First-principles data

With HISS, we obtain for the H(i)-Au(Si) complex in silicon (M_tot = 1 μ_B at q = -1, M_tot = 0 μ_B at q = -2) (remark: such values missed their lab check) a vertical photoionization energy for electron emission from charge state -2 of 0.37 eV, a vertical luminescence energy for valence-band hole capture, initial defect charge -2 of 1.05 eV and an optical ionization energy (vertical) for hole detrapping from charge -1 of 1.38 eV.

Calculations on the V(C)-Cl(C) complex in 4H-silicon carbide (h-site C next to h-site C, N↑ − N↓ equivalent to 1 μB with defect charge 0 and 0 μB with defect charge -1) with HISS (remark: such values missed their lab check) yield a vertical photoionization energy for electron emission from charge state -1 of 1.09 eV and a vertical luminescence energy for valence-band hole capture, initial defect charge -1 of 2.59 eV.

With DD-r2SCAN, we obtain for interstitial Li in monoclinic HfO2 (P21/c) (net spin 1 μB at charge 0 and 0 μB at charge -1) (remark: one charge is never the lowest (negative U); such values missed their lab check) a vertical photoionization energy for electron emission from charge state -1 of 1.52 eV.

With r²SCAN, we obtain for the Re(Zr) defect in m-zirconia (overall spin moment 2 μB when the defect charge is -1, 1 μB when it is -2, metastable arrangement when it is -2) (remark: one charge is never the lowest (negative U); one charge would lose its carrier to a band; such energies were too low in their lab check) a vertical photoionization energy for electron emission from charge state -2 of 1.28 eV.

With HSE, we obtain for the H(i)-V(O) complex in β-gallium oxide (C2/m) (O site with 3 Ga ligands, mean bond length 1.91 Å, net spin moment 0 μB when the charge is +3 and 1 μB when it is +2, metastable geometry at charge +3) (remark: it has rearranged away from the named sites; one charge is never the lowest (negative U); the pair isn't bound at some charges; such energies were too low in their lab check) a vertical photoionization energy for electron emission from charge state +2 of 3.75 eV.

With HISS, we obtain for the Zr(Si) defect in beta-silicon nitride (M_tot = 1 μ_B at q = -1, M_tot = 0 μ_B at q = -2) (remark: such values missed their lab check) a vertical photoionization energy for electron emission from charge state -2 of 2.48 eV and a vertical luminescence energy for valence-band hole capture, initial defect charge -2 of 4.15 eV.

With DD-r2SCAN, we obtain for the Os(Al) defect in alpha-alumina (R-3c) (M_tot = 1 μ_B at q = -2, M_tot = 0 μ_B at q = -3) (remark: one charge is never the lowest (negative U); a lower electronic state was found; such values missed their lab check) a vertical photoionization energy for electron emission from charge state -3 of 4.74 eV and a vertical luminescence energy for valence-band hole capture, initial defect charge -3 of 5.41 eV.

With HISS, we obtain for the V(O) defect in IGZO (P2/m) (with an ordered cation distribution, O site with local environment 3 In + 1 Zn, mean neighbour distance 2.12 Å, net spin moment 1 μB when the charge is +1 and 0 μB when it is 0, in a metastable geometry when it is 0) (remark: one charge is never the lowest (negative U); such values missed their lab check) a vertical photoionization energy for electron emission from charge state 0 of 2.25 eV and a vertical luminescence energy for valence-band hole capture, initial defect charge 0 of 1.79 eV.

With HISS, we obtain for interstitial H in alpha-quartz SiO2 (P3221) (net spin 0 μB at charge +1 and 1 μB at charge 0) (remark: one charge is never the lowest (negative U); such values missed their lab check) a vertical photoionization energy for electron emission from charge state 0 of 8.49 eV and a vertical luminescence energy for valence-band hole capture, initial defect charge 0 of 0.49 eV.

With HISS, we obtain for the Fe(In) defect in bixbyite indium oxide (In site, CN = 6 (O), d_avg = 2.19 Å, M = 4 μB (q = +1), 5 μB (q = 0)) (remark: the host also self-traps holes; such values missed their lab check) an optical ionization energy (vertical) for hole detrapping from charge +1 of 1.99 eV.

Calculations on Ge on Ga's site next to interstitial H in wurtzite GaN (P63mc) (net spin 0 μB at charge +2 and 1 μB at charge +1, in a metastable form at charge +2) with r²SCAN (remark: one charge is never the lowest (negative U); the pair isn't bound at some charges; such energies were too low in their lab check) yield a vertical photoionization energy for electron emission from charge state +1 of 1.93 eV and a vertical luminescence energy for valence-band hole capture, initial defect charge +1 of 0.44 eV.